Compound & Space group & System & Functional & WF [eV] \\
\hline
Mg2Ti4CN & P-3m1 & (11-20) surface, 6.1 Å film & DFT (PBEsol) & 3.34 \\